First-principles data

| Crystal | Space group | Case | Method | Remark | Result | experimental value |
|---|---|---|---|---|---|---|
| CMo2 | Pbcn | (010) surface plane, 12.1-Å-thick slab | PBE | - | work function Φ 4.1 eV | CMo2 (phase not stated): work function = 4.74 eV |
| CoNi6 | C2/m | - | vdW-DF | doubtful: it includes the strain energy of another functional's geometry | ΔHf 0.1 eV atom⁻¹ | - |
| ZrSnTi2Se8 | - | sheet | PBE | - | mixing energy relative to isostructural ZrTiSe4 and SnTiSe4 sheets 14.60 meV atom⁻¹ | - |
| Al6CoCu2Ni | P3m1 | (11-20) surface plane, 8.1-Å-thick slab | r2SCAN | doubtful: it includes the strain energy of another functional's geometry | surface energy σ 1.7 J m⁻² | - |
| AlB4Mg | Immm | (100) surface plane, 9.1-Å-thick slab | r2SCAN | - | mean nearest-neighbour distance 1.915 Å; extent of the slab's atomic coordinates along the surface normal 8.101 Å; minimum interatomic distance 1.597 Å | - |
| NbZrO4 | P-4m2 | neutral O vacancy (10-fold site), 24-atom cell | PBEsol | - | mean outward NN displacement Δr around the defect -0.070 Å; maximum displacement of a host atom from its unrelaxed position 0.209 Å | - |
| CdNiSe2 | R3m | - | PET-OMat-S (machine-learned potential) | - | volume 24 Å3/atom | - |
| Fe3NiB4 | Pmn21 | - | r²SCAN+rVV10 | - | net magnetization 0.5 Bohr magnetons per atom | - |
| C49 HfSi2 | Cmcm | (001) surface plane, 9.1-Å-thick slab | PBEsol | - | work function Φ 4.4 eV | HfSi2 (Cmcm): work function = 4.51 eV (298 K) |
| AlGa2O6Sc | R3 | neutral O vacancy defect (site 1 of 2), 40-atom supercell | PBE | - | mean outward NN displacement Δr around the defect -0.064 Å; maximum displacement of a host atom from its unrelaxed position 0.584 Å | - |
| ZrVC2 | P4/mmm | (110) surface, 8.9 Å film | PBE | - | work function Φ 3.5 eV | - |
| Al9Pt2 | P2_1/c | (001) surface plane, 8.8-Å-thick slab | WC | doubtful: it includes the strain energy of another functional's geometry | surface energy σ 1.5 J m⁻² | - |
| GaLiMg2 | Fm-3m | Ag-on-Li substitution, substitution level 1/8 | r²SCAN+rVV10 | doubtful: it includes the strain energy of another functional's geometry | substitution energy 0.3 eV | - |
| CaF4Mg | I4_1md | Cu-on-Ca substitution, substitution level 1/4 | PBE | - | substitution energy 7.3 eV | - |
| ordered InBr0.5I0.5 | Amm2 | (110) surface plane, 9.8-Å-thick slab | HSE06 | - | calculated Eg^dir 1.966 eV | - |
| Hf2NiSi4Ti | Pm | - | r2SCAN | - | mean Ti–neighbor distance (8 nearest neighbors) 2.702 Å; mean Hf–neighbor distance (8 nearest neighbors) 2.746 Å | - |
| ordered AlP0.5Sb0.5 | Cm | (010) surface plane, 6.2-Å-thick slab | HSE06@PBE | doubtful: the step to a band edge, which was taken from another method's bands, may not hold here | calculated Eg^dir 0.792 eV | - |
| CuO2Sn | P4mm | - | LDA | doubtful | density of electronic states g(E) within roughly 0.2 eV on either side of the Fermi level 0.378 states/eV per atom; mean magnitude of the group velocity on the Fermi surface 3.729 10⁵ m/s | - |
| AlGaNP | P3m1 | (11-20) surface plane, 6.9-Å-thick slab | PBEsol | - | mean nearest-neighbour distance 1.980 Å; extent of the slab's atomic coordinates along the surface normal 6.385 Å; minimum interatomic distance 1.825 Å | - |
| CGeO8Si2 | C2 | - | PBE | - | volume 12 Å3/atom | - |
| α-cristobalite GeO2 | P41212 | (100) surface, 5.0 Å film | PBEsol | - | surface energy σ 0.5 J m⁻² | - |
| Cu | Fm-3m | (001) surface plane, 10.7-Å-thick slab | MACE-MPA-0 (machine-learned potential) | - | surface energy σ 1.4 J m⁻² | Cu (Fm-3m): mean surface energy = 1.78 J/m² |
| ordered CdS0.75Te0.25 | Pmm2 | - | PBEsol | - | theoretical density 5.244 g/cm³; mean nearest-neighbour distance 2.556 Å; lattice parameter along the a axis 4.232 Å; unit cell dimension b 8.475 Å; c-axis length 5.946 Å; mean S–neighbor distance (4 nearest neighbors) 2.535 Å | - |
| orthorhombic PdSi | - | (010) surface plane, 8.7-Å-thick slab | PBE | - | mean nearest-neighbour distance 2.410 Å; extent of the slab's atomic coordinates along the surface normal 6.654 Å; minimum interatomic distance 2.374 Å | - |
| ordered Cd0.5Zn0.5C2N2S2 | I-4 | neutral C vacancy defect, 28-atom supercell | PBE | - | total spin magnetic moment of the cell 2 μB; maximum local spin moment 1.140 μB | - |
| AsGa2InP2 | Imm2 | (010) surface plane, 18.0-Å-thick slab | LDA | - | ionization potential 5.1 eV | - |
| Ge2PdPt | Pmn2_1 | - | PET-OMat-S (machine-learned potential) | - | volume 17 Å3/atom | - |
| ordered InP0.75Sb0.25 | I-42m | - | PBEsol | - | lattice parameter along the a axis 6.041 Å; c-axis length 12.04 Å; theoretical density 5.094 g/cm³; mean nearest-neighbour distance 2.581 Å; mean P–neighbor distance (4 nearest neighbors) 2.565 Å | - |
| As2O8Sr3 | R-3m | neutral O vacancy defect (3-fold site), 52-atom supercell | r2SCAN | - | mean outward NN displacement Δr around the defect -0.177 Å; maximum displacement of a host atom from its unrelaxed position 0.292 Å | - |
| alpha-SnS | Pnma | sheet, 2 layers | rVV10 | - | mean nearest-neighbour distance 2.645 Å; distance between the outermost atomic planes 8.674 Å; mean spacing of neighbouring layers 5.759 Å | - |
| gamma-MoC | P-6m2 | (11-20) surface, 7.3 Å film | PBE | - | mean nearest-neighbour distance 2.115 Å; extent of the slab's atomic coordinates along the surface normal 5.643 Å; minimum interatomic distance 2.030 Å | - |
| MoS6W2 | - | neutral Mo on the W site (site 1 of 2) in a sheet, 27-atom supercell | HSE06@PBE | - | conduction band minimum below the vacuum level 3.5 eV | - |